Calculated properties

We ran r²SCAN on a Zn atom (bonded to 4 O; 3.73 Å from the defect) at an O vacancy holding one H (charge +1; as H on metal; the missing O was bonded to 2 In and 2 Ga; nearest metals Ga at 1.9 Å, In at 2.2 Å, Ga at 2.6 Å, In at 2.8 Å and In at 3.5 Å) in amorphous phase of InGaZnO4 (270 K/ps quench) (remark: such values missed their lab check; a learned potential made the glass; the sign means little, as η is near 1) and found that its ⁶⁷Zn C_Q is -13.0 MHz and its electric-field-gradient (EFG) asymmetry η is 1.